Q: What does WC give for the V2MoO6(001) surface [P42/mnm] (film 8.2 angstroms in thickness)?
A: The vacuum work function is 4.2 eV.

Q: What does PBEsol give for Mo substituting for Sn in Sr2SnO4 [P42/ncm] (1 in 4)?
A: The net magnetic moment of the simulation cell (spin only) is 2 Bohr magnetons.

Task: estimate the GAM result for Se substituting for Te in a sheet of ZrTeHI (1 in 9) (remark: doubtful).
Answer: ionisation energy 4.4 eV

Task: estimate the PBEsol+DMFT result for Ca2Fe3RuSi2P2 [C2].
Answer: maximum long-time d-shell magnetic moment in the paramagnetic phase 0.373 Bohr magnetons, maximum short-time (τ = 0) d-shell moment 1.710 Bohr magnetons and quasiparticle mass enhancement 1/Z 1.385

Q: What does r2SCAN give for the K2HgCl4(010) surface [C2/m] (film 10.4 angstroms in thickness)?
A: The calculated lowest direct bandgap is 3.295 eV.

Q: What does r2SCAN give for the Pb2SnSSe2(11-20) surface [P-3m1] (film 4.2 angstroms in thickness)?
A: The surface formation energy is 0.2 J/m2.

Q: What does HSE12s give for SrCa4Mg [P4/mmm]?
A: The calculated electronic band gap is 0.0 eV.

Task: estimate the LDA+U result for the (010) surface of TiVO4 [P21/m] (11.0 Å film).
Answer: ionisation energy 5.7 eV